Simulation summary

* Ag2InF5 (Cmcm): DFT (PBEsol) formation energy per atom -1.65 eV atom⁻¹
* C₂Cl₄N₃P (Cmcm), external pressure of 1.5 GPa: PET-MAD-S 1.6+D3(BJ) (machine-learned potential) cell volume per atom 17.6 A^3/atom
* NiAs-type barium oxide (P6₃/mmc), (101̄0) in-plane biaxial strain of -3%: hybrid DFT (HSE06) (remark: doubtful: two programs disagree under PBEsol) hole eff. mass (directional harmonic avg.) 0.894 m_e
* RhSn2 (Cmce), +2% uniaxial strain along [100]: hybrid DFT (HSE06) calculated E_gap 0.00 eV [observed: unstrained RhSn2 (C16, I4/mcm): band gap 0 eV (a metal, no gap)]